First-principles data

Y3Ag3Si2Ge (No. 189), (10-10) facet, 12.1 Å thin film / MS-PBEl (remark: doubtful: it includes the strain energy of another functional's geometry) / specific surface energy 1.47 J/m^2
rutile SnO2, (101) facet, 8.0 Å thin film / PBEsol / electron affinity (EA) 6.47 eV; vs observed: SnO2 (P42/mnm): electron affinity = 4.5 eV
BeZn4Se3Te2 (No. 44) / r2SCAN / calculated E_gap 1.75 eV
FePd8 (No. 139) / SevenNet-l3i5 (machine-learned potential) (remark: without LO-TO splitting) / ω_max(Γ) 193 1/cm
LaIr2In2 (I4/mmm) / PET-MAD-S 1.6 (machine-learned potential) / elastic stiffness constant C44 13.74 GPa / VRH Poisson's ratio 0.409 / polycrystalline longitudinal sound velocity 3.533 km/s / vt (polycrystal) 1.388 km/s / Debye temperature from elastic constants 167.1 K
zinc-blende HgSe (F-43m), Ir substituting for Hg, 1 in 16 / r2SCAN+D3(BJ) / ΔE_sub 2.09 eV
PbSnS2 (No. 166), neutral Sn-site vacancy, 32-atom supercell, elemental reference states / HSE06 (remark: doubtful: it includes the strain energy of another functional's geometry) / formation energy E_f 0.54 eV
Fe3Al2 (Fdd2), (100) surface, 6.4 Å film / HSE06 (remark: doubtful: the cells may differ in a second way, such as a distortion that only some of them made, so their differences needn't come from the stated change) / work function 4.51 eV
Rb2ZrClBr5 (No. 107), Se-on-Cl substitution, 1 of 4 replaced / r2SCAN (remark: doubtful: the cell's symmetry or starting geometry may have kept it from a lower structure) / ΔE_sub 3.13 eV
In6N3PAs2 (No. 8) / HSE06 (remark: doubtful: the k-points may have missed a band edge, or a crossing of bands) / calculated energy gap between occupied and unoccupied states 0.043 eV
PtCo3Si2 (No. 26) / r2SCAN / calculated E_gap 0.00 eV
PtAl4Ge (No. 123), (101) facet, 6.9 Å thin film / MS1 (remark: doubtful: it includes the strain energy of another functional's geometry) / specific surface energy 0.97 J/m^2
Sc4RhAu2Ag (No. 166), (11-20) facet, 4.7 Å thin film / PBEsol / density of electronic states g(E) within roughly 0.2 eV on either side of the Fermi level 0.919 states/eV per atom
Ir3Pt (No. 123), (110) facet, 5.8 Å thin film / HSE06 (remark: doubtful: it includes the strain energy of another functional's geometry) / specific surface energy 2.95 J/m^2
Ba3Mg2Cu2Sb4 (No. 164), Sn-on-Sb substitution (4-fold site), 1 of 16 replaced / r2SCAN (remark: doubtful: the moment doesn't fit the electron count, so bands are partly filled on this k-mesh) / total spin moment per cell 0.555 Bohr magnetons / largest on-site spin moment 0.117 Bohr magnetons
Sc6WSi7 (No. 15), two solute atoms far from each other / r2SCAN (remark: doubtful: the average over energy may be far from the value at the Fermi level itself, and can even change the other way) / density of electronic states g(E) within roughly 0.4 eV on either side of the Fermi level 0.463 states/eV per atom